Q: What does r2SCAN give for TiZrBa2O6 (space group P4/mmm) (superlattice, 2/2 stacking) (remark: doubtful)?
A: The hole mass (harmonic mean over directions) is 2.045 m_e.

Q: What does r2SCAN give for La2MgO4 (space group I4/mmm)?
A: The hole mass (harmonic mean over directions) is 2.066 m_e.